According to r²SCAN, Zr₅Al (space group Cm, no. 8) has a permittivity at 633 nm (ε1) of -2.6 and a permittivity at 633 nm (ε2) of 24. According to r²SCAN, Y₂NiPt₃Ge₄ (space group P-4m2, no. 115) has a colour CIELAB (L*) of 75, a colour CIELAB (a*) of 8, a colour CIELAB (b*) of 5 and a colour CIELAB (C*) of 10. According to r²SCAN, Ca₂TaPt₄Ga₃ (space group P-4m2, no. 115) has a volume of 19 Å³/atom. At the r²SCAN level, CoGe₂ (space group C2/m, no. 12) shows a states at the Fermi level per eV per atom of its element (Co 3d) of 0.88, a states at the Fermi level per eV per atom of its element (Ge 4s) of 0.052 and a states at the Fermi level per eV per atom of its element (Ge 4p) of 0.23. According to r²SCAN, HfZrO4 (space group P21/c) has an electron density of states mass of 1.9 m_e, an effective density of conduction states at 300 K of 6.4e+19 per cm³, a distance to the next conduction band of 0.00 eV, a hole mass of 2.0 m_e, a hole density of states mass of 2.0 m_e and an effective density of valence states at 300 K of 7.1e+19 per cm³. At the r²SCAN level, YNiCu3 (space group Cmcm) shows a colour CIELAB (L*) of 79, a colour CIELAB (a*) of 1, a colour CIELAB (b*) of 3 and a colour CIELAB (C*) of 3. At the r²SCAN level, Ti₂CuZn₅ (space group I4/mmm, no. 139) shows a shear modulus of 59.7 GPa, a Young's modulus of 153 GPa, a Poisson ratio of 0.28, a density of 7.10 g/cm³, a hydrostatic bulk modulus of 116 GPa and a universal anisotropy index of 1.7. According to r²SCAN, Cs₂SrAs₂O₆ (space group R-3m, no. 166) has a volume of 20 Å³/atom. At the r2SCAN+U shifted to the HSE06 gap level, Na2NiGaF7 (space group Imma) shows a refractive index at 589 nm (along a) of 1.44, a refractive index at 589 nm (along b) of 1.43 and a refractive index at 589 nm (along c) of 1.43. At the r2SCAN+rVV10 shifted to the HSE06 gap level, ordered Rb₀.₅Na₀.₅CeS₂ (space group Imma, no. 74) shows a refractive index at 589 nm (along a) of 2.11, a refractive index at 589 nm (along b) of 2.12 and a refractive index at 589 nm (along c) of 2.11. According to r²SCAN, Zn₄P₆ON₁₂ (space group I-43m, no. 217) has an electrons per atom (filled shells, N 2p) of 4.5 and a band centre from the valence band top (filled shells, N 2p) of -3.62 eV. According to r2SCAN+rVV10, Ba(AsF₆)₂ (space group P-1, no. 2) has a hole mass (at 14° from [1−10]) of 13 m_e and a hole mass (at 28° from the normal to the ac plane) of 40 m_e. At the r²SCAN level, La3RuPt (space group P21/c) shows a states at the Fermi level per eV per atom of its element (La 5d) of 0.89, a states at the Fermi level per eV per atom of its element (La 4f) of 0.081, a states at the Fermi level per eV per atom of its element (Ru 4d) of 0.33 and a states at the Fermi level per eV per atom of its element (Pt 5d) of 0.11. At the r²SCAN level, Cr₂MnFe (space group Pmmm, no. 47) shows a calculated band gap of 0.0 eV. According to r²SCAN, YRh₄In (space group F-43m, no. 216) has a permittivity at 633 nm (ε1) of -15 and a permittivity at 633 nm (ε2) of 30. According to r2SCAN+rVV10, C3H15Cl3MnNO3P (space group P21) has an electrons per atom (filled shells, Cl 3p) of 5.7 and a band centre from the valence band top (filled shells, Cl 3p) of -2.57 eV.